Calculated properties

an interstitial Mg atom in hydrogenated amorphous silicon containing 10 at.% hydrogen (charge +1, Fermi level at mid-gap, mean over cells' lowest sites) was studied in r2SCAN+rVV10 on r2SCAN geometries (remark: not checked against measurements; a learned potential made the glass; charge or spin leaves the guest in some cells; the glass settled further in some cells), where its incorporation energy with respect to bulk Mg equals 0.08 eV and its solution energy relative to a free Mg atom equals -1.74 eV.
the reaction Ru(tmm)(CO)3* → Ru(CO)3* + tmm* on Ru(0001) precovered with 10.1 H per nm² (1.59 nm² cell, tmm: trimethylenemethane) was studied in r2SCAN+rVV10//rev-vdW-DF2 (remark: the same calculation in rev-vdW-DF2 missed its lab check on clean surfaces' barriers; an adsorbed state may be short-lived; the search may have missed a lower arrangement of the layer; DFT didn't follow the whole path), where its forward barrier E_a,fwd, referenced to the adsorbed reactant equals 0.44 eV.
an isolated Na⁰–Ag⁰ atom pair (lowest electronic state found, spin-unrestricted) was studied in scalar-relativistic r2SCAN (remark: spin-contaminated, so the true ground state's may differ), where its net number of unpaired electrons at 1.1 Å equals 0.00 and its net number of unpaired electrons at 1.2 Å equals 0.00.
IrI on Al/Ir-terminated IrAl(110) was studied in rev-vdW-DF2 (remark: this method missed its lab check), where its formation energy w.r.t. Ir(s) + HI(g) + H₂(g) equals -0.26 eV.
An ordered monolayer of the silanetriol C11H26O3Si (O-H* + R-Si(OH)3 → O-Si(OH)2R* + H2O, R = undecyl) on (0001)-oriented α-Al₂O₃ with a hydroxylated surface (15.3 bridging OH sites/nm²) was studied in optB88-vdW on rev-vdW-DF2 geometries (remark: this kind of calculation missed its lab check; the silanes aren't cross-linked), where its preferred areal density based on per-molecule energy (3.41 versus 5.11) equals 3.41 molecules/nm².
Within r2SCAN+rVV10, the etch step (*NH)2(*O)Si(OH) + HF(g) → (*NH)(*O)SiF(OH) + *NH2 (HF breaking the Si-N back bond) on amorphous Si2N2O with 1.7 NH2, 3.4 OH and 3.4 NH per nm² (at the Si that starts bonded to O at 1.62, O at 1.66, N at 1.70 and N at 1.73 Å, whose 1.73 Å bond breaks, 1.18 nm² cell) (remark: this method missed its lab check on barriers; a higher saddle may lie on the way; its edge-sharing tetrahedra may be unusually reactive; one patch of a glass that a learned potential made; one site of one small amorphous model; the surface is metastable, as it has a lower form) is found to have an activation energy from the adsorbed state of 1.03 eV, a TS energy relative to isolated reactants of 0.15 eV and a backward barrier of 1.24 eV.
Within DFT-r2SCAN, the jump of one host Rh atom into a neighboring Rh vacancy in RhAl (Pm-3m) (2.98 Å jump with fractional vector 1, 0, 0) (remark: not checked against measurements) is found to have an activation barrier for the jump of 3.57 eV.
The reaction Hf* + CH3CN(g) → Hf(CH3CN)* at a top Hf atom (originally bonded to 6 F) on HfF4(100) (1.52 nm² cell) was studied in r2SCAN+rVV10 (remark: not checked against measurements), where its ligand uptake energy (negative = exothermic) equals -1.72 eV.
Within scalar-relativistic r2SCAN, an isolated S⁰–Co⁰ atom pair (lowest electronic state found) is found to have an energy of the next electron configuration found above the lowest at 1.8 Å separation of 0.73 eV.
Within r2SCAN+rVV10, polar orthorhombic (Pca21) ZrO2 with Ga on 12.5% of the cation sites and Ta on 12.5% of the cation sites (stress-free, one quasi-random Zr24Ga4Ta4O64 cell) (remark: not checked against measurements) is found to have a B_H of 108 GPa and a modulus of rigidity (Hill average) of 82 GPa.
An N atom (in Cl2H3HfN2; bonded to 2 H, N and Hf) of the adsorbed product of the step N-HfCl3* + N2H4 → N-HfCl2(NHNH2)* + HCl (earlier: HfCl4 binds at N-H and loses Cl as HCl) on β-Si₃N₄(0001) slab terminated by 6.0 NH₂ and 6.0 NH per square nanometer of surface (coverage 0.67 per nm²) was studied in r2SCAN on r2SCAN+rVV10 geometries (remark: the product may have lower forms), where its ground-state Bader charge of N equals -0.88 e, its net Bader charge of the core-ionized nitrogen atom, core-hole charge included equals -1.01 e and its gain in QTAIM electron population of the adsorbate due to the core hole (exaggerates the charge transfer) equals 0.22.
Within CCSD(T)//ωB97X-D3(BJ), the gas-phase dissociative electron attachment e⁻ + CF3CH2 → CH2=CF2 + F⁻ (parent molecule: 2,2,2-trifluoroethyl radical) (remark: not checked against measurements) is found to have a thermodynamic threshold energy at 0 K of -0.73 eV.
Within ωB97X-D3(BJ), gaseous PtMe3(OH)⁻ (doublet, in loosely held pieces, anion of: hydroxotrimethylplatinum) is found to have an energy of zero-point vibrations of 3.336 eV.
Within r2SCAN+rVV10, a neutral Al atom on Si's site in H-covered 4H-SiC(11-20) (1.07 nm² cell) is found to have an average bond length between Al in the outermost atomic layer and its host neighbors of 2.01 Å, a bond length averaged over all bonds from a second-atomic-layer Al atom to the host lattice of 1.99 Å, a d_mean of the Al–host bonds, Al in the 3rd atomic layer of 2.20 Å, a mean length of the Al atom's bonds to the host (in the fourth atomic layer) of 1.98 Å, a mean length of the Al atom's bonds to the host (in the fifth atomic layer) of 1.98 Å and a mean length of the Al atom's bonds to the host (in the top atomic layer, without that site's H) of 2.50 Å.
Within PBE0-D3(BJ)//ωB97X-D3(BJ), the gas-phase dissociative electron attachment e⁻ + SnEtCl2 → SnEtCl + Cl⁻ (remark: not checked against measurements) is found to have a thermodynamic threshold energy at 0 K of -0.81 eV.
Cl on O's site in amorphous In-Ga-Zn oxide (In:Ga:Zn = 2:3:1) (at an O site originally bonded to Ga at 1.84 Å, Ga at 1.87 Å, In at 2.07 Å, Fermi level at the conduction band minimum, against ½Cl2 and ½O2) was studied in HISS (remark: a learned potential made the glass; not checked against measurements; one site in one model; the ion has left its site, so it's more like an interstitial near a neutral vacancy; includes a lasting rearrangement of the glass), where its E^f (q = -1) equals 3.04 eV.
Within DFT-HSE06, a F atom occupying a Se lattice site in γ-indium monoselenide (on the 3a site with 3 In neighbours at a mean 2.65 Å) is found to have a nearest-neighbor F-In distance (charge state +1) of 2.36 Å, a magnitude of the F displacement from its lattice site for defect charge +1 of 0.91 Å, a nearest-neighbor F-In distance (charge state -1) of 2.09 Å and a magnitude of the F displacement from its lattice site for defect charge -1 of 0.93 Å.
Within DFT-PBEsol, HfO₂, polar orthorhombic phase (Pca21) (clamped to the polar phase's (001) plane at +2% biaxial strain, in its own lowest orientation) (remark: not checked against measurements) is found to have a relative energy with respect to the ferroelectric Pca2_1 film of -11.8 meV per formula unit.
Within ωB97M-V/SMD//B3LYP-D4, the third intermediate in the aqueous cleavage of the Si-N bond of Si(NH2)2-NH in the ring Si(NH2)2NH(SiH2NH)3 (a cluster model of silicon nitride) by HF (3 further explicit waters, etchant at 1 mol/L, associative path; at this point: adduct) is found to have a WBI of the Si–N bond to the leaving group of 0.36, an intrinsic atomic orbital (IAO) charge on the Si center of 1.77 e, an IAO-derived partial atomic charge on the N being displaced of -0.96 e and a Si-F Wiberg bond order (new bond) of 0.48.
Within HSE06 (relaxed in HSE06), F on O's site in amorphous InGaZnO4 of low density (5.24 g/cm³) (at an O site originally bonded to Ga at 1.82 Å, In at 2.15 Å, In at 2.19 Å, Fermi level at the conduction band minimum, against ½F2 and ½O2) (remark: a learned potential made the glass; not checked against measurements; one site in one model) is found to have an E^f (q = +1) of -0.82 eV.
wurtzite GaN with Dy on 25% of the cation sites (stress-free, one quasi-random Ga36Dy12N48 cell) was studied in DFT-r2SCAN (remark: not checked against measurements), where its a equals 3.347 Å and its lattice constant c equals 5.296 Å.
Within ωB97M-V//ωB97X-D3(BJ), gaseous BH2 (name: boron dihydride) is found to have a B 2p character of the orbital vacated on vertical ionization of 74 %, a B 2s character of the orbital vacated on vertical ionization of 13 %, a H 1s character of the orbital vacated on vertical ionization of 4 %, a fraction of the vertically ionized orbital outside the occupied free-atom shells of 9 % and a root-mean-square (RMS) radius of the orbital from which the electron is removed in vertical ionization of 1.3 Å.
Within DFT-HSE06, H interstitial near the amorphous HfO₂/amorphous InGa₃Zn₂O₈ interface (3.4 Å into the amorphous HfO2 from interface 2, bonded to 1 O at charge +1, bonded to 2 Hf at charge -1) (remark: one site in one model) is found to have an integrated spin density in charge state +1 of 0.00 μ_B, a length of the shortest bond formed by the H atom, with O, charge state +1 of 0.978 Å and an IAO partial charge on H (charge state +1) of 0.37 e.
The reaction 2 As (top layer) → As2(g) + a dimer vacancy (desorption of a group V dimer) at the two atoms of one dimer (bare As and bare As) on clean GaAs(001)-β2(2×4) (the dimer is a top one, 2.55 nm² cell) was studied in HSE06-D3(BJ)//r2SCAN+rVV10 (remark: not checked against measurements; for the first to leave a perfect terrace), where its reaction energy ΔE_r to the isolated products equals 3.94 eV.